Calculated properties

transition-state theory on r2SCAN+rVV10 (no better than guessing on published processes) run on clean TiN(100) vs. amorphous Si₃N₄ (4.3 NH₂/nm², 4.3 NH/nm²), initial uptake of (1-ethyl-1,4-cyclohexadiene)(ethylbenzene)ruthenium after the inhibitor butanethiol (100 Pa; a layer with a one-molecule gap in each cell wherever it stays), P_prec = 10 Pa (remark: this method missed its lab check on sticking probabilities; first steps on ideal surfaces, not a film's selectivity; one patch of a glass that a learned potential made; the limits are for a further step that takes 1 s or no time; the slab has a lower form; this approach missed its lab check on selectivity; uptake on Si3N4 is rough; uptake on TiN(100) may be too low) finished: lower limit of log10 of the uptake rate on TiN(100) over that on Si3N4 (150 °C) = -33.0, upper limit of log10 of the uptake rate on TiN(100) over that on Si3N4 (150 °C) = -30.8
transition-state theory on rev-vdW-DF2//r2SCAN+rVV10 run on clean tungsten (110) surface, reaction Hf(OiPr)4 → C12H27HfO4* + H* (by C-H scission; Hf(OiPr)4 = tetraisopropoxohafnium) at a full inhibitor layer of butanethiol (bound by BuSH → C4H9* + S* + ½ H2; 2.7 per nm²), less one molecule per cell,, 10 Pa gas pressure, 1.48 nm² cell (remark: not checked against measurements; a higher saddle may lie on the way; an unconfirmed saddle; assumes that the H is carried off; no path to this product was searched; the inhibitors move aside, over an unknown barrier; with estimated vibrations) finished: log10 of the net rate per site in s⁻¹, ignoring competing reactions (150 °C) = -0.7, log10 of the net rate per site in s⁻¹, ignoring competing reactions (250 °C) = 0.3, log10 of the net rate per site in s⁻¹, ignoring competing reactions (350 °C) = -0.8
r2SCAN+rVV10//rev-vdW-DF2 run on SiCl adsorbed on Co/Si-terminated CoSi₂(110), simulation cell of 1.21 nm² in the surface plane (remark: not checked against measurements) finished: mean formation energy per adsorbate (0.8 per nm², against SiH4(g), HCl(g) and H2(g)) = -1.98 eV, mean formation energy per adsorbate (6.6 per nm², against SiH4(g), HCl(g) and H2(g)) = -1.86 eV, mean formation energy per adsorbate (7.4 per nm², against SiH4(g), HCl(g) and H2(g)) = -1.85 eV, mean formation energy per adsorbate (9.9 per nm², against SiH4(g), HCl(g) and H2(g)) = -1.64 eV
ωB97M-V without VV10//ωB97X-D3(BJ) run on gaseous SnMeI, name: iodo(methyl)tin finished: dipole moment = 2.65 D
HSE06 on r2SCAN geometries run on amorphous InGaZnO₄ quenched at 270 K/ps, O vacancy (charge +1; the missing O was bonded to 2 In and 1 Ga; nearest metals In at 1.1 Å, In at 2.4 Å, Ga at 2.9 Å, Ga at 3.3 Å and Zn at 3.7 Å) (remark: not checked against measurements; a learned potential made the glass; the structure isn't a minimum in HSE06; this form is never the stable one in HSE06) finished: standard deviation of the whole ESR pattern from In, Ga and H hyperfine splittings = 365.8 mT, standard deviation of the whole ESR pattern from In, Ga and H hyperfine splittings (without the nucleus that adds most) = 120.3 mT, participation ratio of the spin (as a share of a cell of about 170 atoms) = 0.044
PBEsol ΔSCF on r2SCAN+rVV10 geometries run on adsorbate-free Mo(110), C atom (in C8H24N4Ta; bonded to 3 H and N; one of 8 alike) of the adsorbed product of the step Ta(NMe2)5 → Ta(NMe2)4* + NMe2*, at a coverage of 0.89/nm² (remark: not checked against measurements; the product may have lower forms; the hole is probably overscreened in this small cell; a charge-transfer final state, so the main line may lie higher) finished: core-level C 1s binding-energy shift (relative to C bonded to 3 H and N in gaseous Ta(NMe2)5, after adding the adsorbate-free surface's work function) = 0.58 eV
hybrid DFT (HSE06) run on wurtzite BeO (space group P6₃mc, no. 186), pair made of a beryllium-site vacancy and the hydrogen interstitial (V_Be–Hᵢ), lowest formation energy configuration for each q (remark: not checked against measurements) finished: transition level above valence band (0/-1) = 1.57 eV, pressure coefficient of the transition level's height above the valence band (0/-1) = 2 meV/GPa, pressure coefficient of the transition level's depth below the conduction band (0/-1) = 48 meV/GPa
PBE0-D3(BJ)/SMD//B3LYP-D4 with no outer waters run on aqueous conversion of [CrO2F2] (tetrahedral, singlet) to [CrO2F2(H2O)] (square pyramidal, singlet), water gained or lost referenced to the liquid (remark: not checked against measurements) finished: standard Gibbs energy change at 25 °C = 18.4 kJ/mol
scalar-relativistic Hartree-Fock run on two-atom system of uncharged Te and Hf in free space, lowest-energy electronic solution found, vs. two non-interacting atoms (remark: not checked against measurements; lacks spin-orbit coupling, which matters here) finished: interaction energy (1.1 Å apart) = 195.4 eV, interaction energy (1.2 Å apart) = 131.1 eV, interaction energy (1.3 Å apart) = 88.33 eV, interaction energy (1.4 Å apart) = 60.21 eV, interaction energy (1.5 Å apart) = 41.61 eV, interaction energy (1.6 Å apart) = 28.30 eV
HSE06+rVV10 on r2SCAN+rVV10 geometries run on one Cu atom on free-standing monolayer h-BN with a single B vacancy, at 6% biaxial tension (remark: the same calculation in r2SCAN+rVV10 missed its lab check) finished: binding energy (at its deepest site, against the free atom, positive if bound) = 6.31 eV, energy relative to the free atom (at the transition state for passing through) = -6.12 eV, energy relative to an adatom on the pristine sheet (at its deepest site) = -5.96 eV, energy relative to an adatom on the pristine sheet (at the transition state for passing through) = -5.77 eV
PBE0-D3(BJ)/SMD//B3LYP-D4 run on the aqueous oxidation of the Si-Ge bond of SiH2(GeH3)-GeH3 (a cluster model of SiGe) by H2O2, 3 further explicit waters, etchant at 1 mol/L, an alternative to the lowest path found, one-step oxidation (remark: this method missed its lab check; ωB97M-V's barriers for Ge and SiGe are far above those from measured etch rates) finished: Gibbs energy barrier at 25 °C (largest rise from the reactants or any minimum reached first) = 120.3 kJ/mol
ωB97X-D3(BJ) run on the transition state of the gas-phase ligand exchange MoF6 + SiCl4 → MoClF5 + SiCl3F, singlet path finished: magnitude of the imaginary frequency = 77 cm-1, total Hirshfeld charge on the first reactant's atoms = 0.04 e
DFT (r2SCAN) run on amorphous Ga2O3, O atom (bonded to 3 Ga; 2.88 Å from the defect) at an O vacancy holding one H (charge +1; as H on metal; the missing O was bonded to 3 Ga; nearest metals Ga at 1.7 Å, Ga at 1.9 Å, Ga at 2.1 Å, Ga at 3.3 Å and Ga at 3.4 Å) (remark: such values missed their lab check; a learned potential made the glass) finished: quadrupole coupling C_Q of ¹⁷O = 4.77 MHz, field-gradient asymmetry η = 0.14
r2SCAN + Boltzmann transport with electron-phonon scattering run on Co₂ScSi₂ (space group I4/mmm, no. 139) (remark: this method missed its lab check on Hall coefficients for a constant mean free path) finished: ordinary weak-field Hall coefficient at 295 K (negative if electron-like) (field along a) = 4.62 ×10⁻¹⁰ m³/C, ordinary weak-field Hall coefficient at 295 K (negative if electron-like) (field along c) = 3.16 ×10⁻¹⁰ m³/C, ordinary weak-field Hall coefficient at 295 K (negative if electron-like) (averaged over directions) = 4.13 ×10⁻¹⁰ m³/C, phonon-limited Hall mobility at 295 K (from the means over directions) = 30 cm²/(V s)
ωB97M-V//ωB97X-D3(BJ) run on gaseous RhH(CO)4, name: tetracarbonylhydridorhodium finished: C 2p share of the extra electron's orbital in the rearranged anion = 51 %, O 2p share of the extra electron's orbital in the rearranged anion = 23 %, Rh 4d share of the extra electron's orbital in the rearranged anion = 8 %, C 2s share of the extra electron's orbital in the rearranged anion = 6 %, share of the extra electron's orbital in the rearranged anion that lies outside the free atoms' occupied shells = 10 %, root-mean-square radius of the extra electron's orbital in the rearranged anion = 2.3 Å
LDA on r2SCAN+rVV10 geometries run on a free-standing (011) film of 8 cation layers cut from non-polar orthorhombic (Pbcn) ZrO2, indexed on a 5.0 × 5.6 × 5.2 Å cell, with 3 H2O taken up on each face per 38 Å² cell (remark: the same calculation in r2SCAN+rVV10 missed its lab check; the Pbcn crystal isn't quite a minimum; rough, as the bare film leaves this phase) finished: energy change from the bare film (per H2O taken up, negative if favorable) = -1.562 eV
r2SCAN+rVV10 run on Cl/Si(100)-(2×1) (1 ML, one Cl per dimer atom), N atom (in C4H12N2Sn; bonded to 2 C and Sn; N-C 1.44 to 1.45 Å, N-Sn 2.02 Å) of reacted Sn(NMe2)4 (split into C4H12Cl2N2Sn (with Cl2 from the slab, with no bond to the surface) and 2 × C2H6N (on Si)), at a coverage of 0.85/nm² (remark: other products may be lower) finished: height above the adsorbate-free surface's top heavy atom = 2.5 Å
r2SCAN+rVV10 with HSE06 band edges run on rhombohedral Sb₂Te₃ (space group R3̄m, no. 166), substitutional gallium on the antimony site (GaSb) (remark: a further charge may be stable; this method missed its lab check) finished: highest stable charge = 0.00 e
B2GP-PLYP-D3(BJ)//ωB97X-D3(BJ) run on the gas-phase dissociative electron attachment e⁻ + OsOF → OsF + O⁻ (remark: not checked against measurements; includes a large, rough spin-orbit shift) finished: thermochemical threshold energy at 0 K = 4.84 eV
DFT (r2SCAN) run on O₂Si (space group P3₁21, no. 152), alpha-quartz form, [0001] tensile test, cell otherwise relaxed finished: transverse strain (perpendicular to the load and to [2-1-10], at 13.8% tensile strain) = -1.7 %, transverse strain (perpendicular to the load and to [2-1-10], at 15% tensile strain) = -2.2 %, transverse strain (perpendicular to the load and to [2-1-10], at 17.5% tensile strain) = -3.1 %, transverse strain (perpendicular to the load and to [2-1-10], at 20% tensile strain) = -4.1 %, transverse strain (perpendicular to the load and to [2-1-10], at 22.5% tensile strain) = -5.0 %, transverse strain (perpendicular to the load and to [2-1-10], at 25% tensile strain) = -5.8 %
transition-state theory on rev-vdW-DF2//r2SCAN+rVV10 run on amorphous Ta₂O₅ with 4.7 OH per 100 Å² of surface, reaction HfCl4 → HfCl3* + Cl*, 10 Pa gas pressure, 1.27 nm² cell (remark: this method missed its lab check on sticking probabilities; an unconfirmed saddle; one patch of a glass that a learned potential made; the slab has a lower form; with estimated vibrations) finished: log10 of the rate constant of the reaction from the adsorbed state in s⁻¹ (250 °C) = 7.3
HISS run on alpha-Al₂O₃, substitutional ruthenium on the aluminum site (RuAl), M_tot = 0 μ_B at q = -1, M_tot = 1 μ_B at q = -2 (remark: one charge is never the lowest (negative U); such values missed their lab check) finished: emission width at 0 K (hole capture at charge -2) = 0.83 eV
DFT (r2SCAN) run on Ge, pair made of substitutional nitrogen and substitutional phosphorus (NGe–PGe), at the measured lattice, charge 0, C3v symmetry, local vibrational mode: the 3rd highest of 3 finished: share of the mode's kinetic energy (on the defect's P) = 0.16, share of the mode's kinetic energy (on a Ge 2.37 Å from the defect's P, the highest in share of 3 such) = 0.07, share of the mode's kinetic energy (on a Ge 2.37 Å from the defect's P, the 2nd highest in share of 3 such) = 0.07, share of the mode's kinetic energy (on a Ge 2.37 Å from the defect's P, the 3rd highest in share of 3 such) = 0.07, share of the mode's kinetic energy (on the defect's N) = 0.03
PBEsol on rescaled r2SCAN geometries run on CuAl2 (space group I4/mcm), N trapped at a vacancy of Al (remark: not checked against measurements) finished: log10 of the vacancies per host atom needed to trap half of the N (100 °C) = -4.0, log10 of the vacancies per host atom needed to trap half of the N (400 °C) = -2.6, log10 of the vacancies per host atom needed to trap half of the N (800 °C) = -1.9